DFT results

monoclinic vanadium trioxide (V2O3) (C2/m, monoclinic), (100)-oriented surface, 14.9-Å-thick slab / DFT-HSE06 (remark: doubtful: it includes the strain energy of another functional's geometry) / surface energy σ 1.39 J/m²
tetragonal MoIr2Co (I4/mmm, tetragonal) / SevenNet-0 (machine-learned potential) / frequency of the lowest Γ-point optical mode (negative values denote imaginary frequencies) 105.9 cm^-1
Rh2O3(II)-type aluminium oxide, arsenic on the aluminum site (AsAl), substitution level 1/16 / r²SCAN+rVV10 (remark: doubtful: it includes the strain energy of another functional's geometry) / substitution energy 7.16 eV
Cu3In (I4/mmm), (100) surface, 3.8 Å film / r²SCAN+SOC / E_vac − E_F 4.26 eV
rhombohedral Sn2SO3 (R-3m, rhombohedral) / DFT-PBEsol / CBM effective mass 0.29 mₑ
Pd6Au5Ag (P2/m), (001) surface, 6.9 Å film / DFT-PBEsol / E_vac − E_F 5.49 eV
Cs2TaF2Br4 (C2/m), (110) surface, 12.2 Å film / r²SCAN+rVV10+SOC / E_vac − E_F 3.48 eV
trigonal CoPt2Ni3 (10-10) surface (P-3m1, trigonal), 9.1-Å-thick slab / DFT (LDA) / E_vac − E_F 5.08 eV
monoclinic CaBiS2Cl (100) surface (C2/m, monoclinic), 19.7-Å-thick slab / MACE-MPA-0 (machine-learned potential) / surface energy σ 0.28 J/m²
Ta2Mo (I4/mmm) / DFT-PBEsol / heat of formation -0.15 eV per atom
orthorhombic bismuth cobaltate (BiCoO3) (Pnma, orthorhombic) / vdW-DF-cx / DOS within ~0.4 eV of E_F 0.485 states/eV per atom
trigonal SnPb2P2Se6 (P3, trigonal) / MS2 (remark: doubtful: it includes the strain energy of another functional's geometry) / heat of formation -0.24 eV per atom
hexagonal LaPdGa (P-6m2, hexagonal) / DFT-HSE06 / heat of formation -0.94 eV per atom
monoclinic Cd2Hg4S3Se3 (Cm, monoclinic) / optPBE-vdW / calculated occupied-unoccupied gap 0.000 eV
orthorhombic Nb2V4MoMn (Cmmm, orthorhombic) / SevenNet-0 (machine-learned potential) / bulk modulus B 198 GPa
tetragonal LaRhAsO (100) surface (P4/nmm, tetragonal), 8.2-Å-thick slab / AM05 (remark: doubtful: it includes the strain energy of another functional's geometry) / surface energy σ 1.10 J/m²